Computed values

4H-silicon carbide, As-Cl pair (As(Si)–Cl(C)), on the hexagonal site of Si and the quasi-cubic site of C, magnetic moment 0 μB at charge +2 and 1 μB at charge +1, metastable configuration at charge +1
functional: DD-r2SCAN
remark: such values missed their lab check
PL FWHM (0 K, electron capture, initial charge +2): 0.27 eV
emission FWHM at 0 K for hole capture in charge state +1: 0.47 eV

baddeleyite-type hafnium oxide, vacancy-H pair (V(O)–H(i)), oxygen site having 3 hafnium neighbours, mean distance 2.08 Å, excess of spin-up over spin-down worth 1 μB at charge +2 and 0 μB at charge +1, charge +1 relaxed to a metastable form
functional: HSE06
remark: one charge is never the lowest (negative U); the pair isn't bound at some charges; such values missed their lab check
PL FWHM (0 K, electron capture, initial charge +2): 0.46 eV